First-principles data

Compound  Symmetry  System  Method  Remark  Result  experiment
In₂GaAlO₆  R3  -  AM05  -  volume per atom 11.1 Å3/atom  -
Sc2Ge4InGaTe10  P3m1  -  DFT (LDA)  -  average DOS within approximately ±0.4 eV of the Fermi level 0.359 states/eV per atom  -
Co2Si-type Sr₂Ge(110)  -  d_slab = 4.4 Å  DFT-PBE  -  mean nearest-neighbor separation 3.120 Å; extent of the slab's atomic coordinates along the surface normal 3.501 Å; shortest interatomic distance 3.069 Å  -
HfSeS  Cm  two-dimensional structure, 1 ML  PW91  -  VBM depth below vacuum 6.14 eV  -
Cd5S3Se2  R-3m  (11-20) surface, 5.9 Å film  DFT-PBE  -  surface energy per unit area 0.61 J/m2  -
RuCu  R-3m  -  DFT-PBEsol  -  volume per atom 12.6 Å3/atom  -
TaWS₄  Cm  two-dimensional structure, 2L  PBE+D3(BJ)  -  average DOS within approximately ±0.2 eV of the Fermi level 0.414 states/eV per atom  -
CaF2-type CoSi₂  -  As replacing Si, 1/16 substitution  DFT (LDA)  -  average DOS within approximately ±0.4 eV of the Fermi level 0.351 states/eV per atom  -
Ti₄Co₇Ge₆  Im-3m  Ru replacing Co (6-fold site), 14.3% Ru-doped  DFT (LDA)  doubtful: the average over energy may be far from the value at the Fermi level itself, and can even change the other way  average DOS within approximately ±0.4 eV of the Fermi level 0.500 states/eV per atom  -
cristobalite-type BPO₄  -  neutral O self-interstitial, relative to the pure elements, supercell of 48 atoms  PBE+D3  doubtful: it includes the strain energy of another functional's geometry  energy of formation 2.75 eV  -
NbVO₅(010)  Cm  d_slab = 7.5 Å  DFT-PBE  -  calculated band gap 2.04 eV  -
KTlBr₂(11-20)  P-3m1  d_slab = 9.0 Å  DFT-PBE  -  VBM depth below vacuum 5.43 eV  -
ordered Sr₀.₅Ca₀.₅(110)  P4/mmm  d_slab = 8.6 Å  DFT-HSE06  -  work function 2.73 eV  -
Ga₂AlP₂As(010)  Cm  d_slab = 7.8 Å  PET-MAD-S 1.6 (machine-learned potential)  -  surface energy per unit area 0.85 J/m2  -
ordered Ge₀.₂₅Si₀.₇₅O₂  Cmmm  Al replacing Si (site 1 of 2), 1/6 substitution  DFT-PBE  -  calculated widest DOS gap near the Fermi level EF 3.738 eV; calculated energy gap between occupied and unoccupied states 0.000 eV  -
orthorhombic perovskite BaTiO₃  -  neutral Ti vacancy, +2.4% biaxial (001) strain, 30-atom supercell, elemental reference states  DFT (LDA)  -  energy of formation 15.01 eV  -
ordered Hf₀.₂₅Ti₀.₇₅(0001)  P6₃/mmc  d_slab = 4.7 Å  DFT-PBEsol  -  surface energy per unit area 1.89 J/m2  -
In2Ga3AlAs3P3  Cm  -  MACE-MPA-0 (machine-learned potential)  -  bulk modulus B0 69 GPa  -
B1 SrO  -  neutral Sr vacancy, 32-atom supercell  DFT-PBE  -  net spin magnetic moment per cell 2 μB; largest atomic spin magnetic moment 0.242 μB  -
NaBiCl4  -  sheet  DFT-PBE  -  electron affinity χ 4.64 eV  -
Mg₅CdO₆(100)  C2/m  d_slab = 4.6 Å  DFT (LDA)  -  work function 4.26 eV  -
CoCu2  Fm-3m  -  DFT-PBE  -  C44 8.82 GPa; largest atomic spin magnetic moment 1.612 μB  -
NaTaO3  Cmcm  (100) surface, 14.4 Å film  DFT-PBEsol  -  VBM depth below vacuum 7.27 eV  -
Sc₄O₃Se₂S(100)  C2  d_slab = 13.2 Å  r2SCAN+D3(BJ)  doubtful: the cells may differ in a second way, such as a distortion that only some of them made, so their differences needn't come from the stated change  VBM depth below vacuum 5.34 eV  -
HgTiN2  P3m1  -  DFT-HSE06  -  calculated band gap 2.02 eV  -
alpha-quartz BeF₂(0001)  P3₁21  d_slab = 7.0 Å  DFT (LDA)  -  VBM depth below vacuum 9.25 eV  -
ordered Sn₀.₂₅Si₀.₇₅O₂  C2/m  Sb replacing Si (site 1 of 2), 1/9 substitution  DFT-PBE  doubtful  energy of substitution 6.18 eV  -
Bi₄Sb₂Te₉  C2/m  two-dimensional structure, 2L  DFT (LDA)  -  VBM depth below vacuum 5.12 eV  -
InGaTe2  Pm  neutral In vacancy (site 3 of 3), 24-atom cell  rev-vdW-DF2  -  average DOS within approximately ±0.4 eV of the Fermi level 0.358 states/eV per atom  -
α-SnO  -  -  MACE-MPA-0 (machine-learned potential)  doubtful: it includes the strain energy of another functional's geometry  ΔHf -1.40 eV per atom  formation enthalpy = -286.2 kJ/mol (298 K)
Ge₄H  -  two-dimensional structure, bromine replacing the outermost hydrogen  PBE+D3(BJ)  -  calculated band gap 0.00 eV  -
Ba₂ZrRuO₆  Fm-3m  -  DFT-PBEsol  -  net magnetization 0.20 μB per atom  -